copper indium niobium oxide (CuIn4Nb5O20) [P-1] by r2SCAN => calculated density 6.14 g/cm³, signed distance to the hull of all other phases (positive above) 24 meV per atom, cohesive energy Ec 5.79 eV atom⁻¹